Simulation summary

Q: What does PBEsol on HSE06 geometries give for Be on Ga's site next to In on Ga's site in wurtzite GaN in P63mc (charge 0, spin 1/2, about C1 symmetry, nucleus: N with 3 Ga at 1.94 Å, with the most spin)?
A: The a_iso(¹⁴N) is 18.0 MHz, the ¹⁴N anisotropic hyperfine constant b (A∥ = a + 2b) is 25.0 MHz, the ¹⁴N quadrupole coupling constant e²qQ/h is 2.39 MHz and the ∫(ρ↑ − ρ↓) dV over the atom's Voronoi cell is 0.548 electrons.

Q: What does r2SCAN on HSE06 geometries give for the Li-Ge pair (Li_Al–Ge_Al) in wurtzite aluminum nitride (charge 0, spin 1/2, about Cs symmetry, nucleus: N with 4 Al at 1.89 to 1.90 Å, 2.88 Å from the atom with the most spin) (remark: in a test radical the isotropic part was over 25% off the all-electron value)?
A: The a_iso(¹⁴N) is 4.30 MHz and the ¹⁴N anisotropic hyperfine constant b (A∥ = a + 2b) is 2.70 MHz.

Task: estimate the PBEsol on HSE06 geometries result for the vacancy-N pair (Va_B–N_B) in h-boron nitride (at the measured lattice, charge -2, spin 1/2, about C1 symmetry, nucleus: N with 3 N at 1.29 to 1.42 Å, part of the defect and with the most spin).
Answer: a_iso(¹⁴N) 16.9 MHz, ¹⁴N anisotropic hyperfine constant b (A∥ = a + 2b) 22.6 MHz, ¹⁴N quadrupole coupling constant e²qQ/h -5.69 MHz and ∫(ρ↑ − ρ↓) dV over the atom's Voronoi cell 0.334 electrons

Task: estimate the r2SCAN on HSE06 geometries result for Re at the Si position in beta-silicon nitride (charge +1, spin 1, about Cs symmetry, nucleus: N with 2 Si at 1.73 to 1.74 Å and 1 Re at 1.90 Å, 1.9 Å from the atom with the most spin, mean of 2 alike) (remark: in a test radical the isotropic part was over 25% off the all-electron value).
Answer: a_iso(¹⁴N) 2.00 MHz and ¹⁴N anisotropic hyperfine constant b (A∥ = a + 2b) 2.98 MHz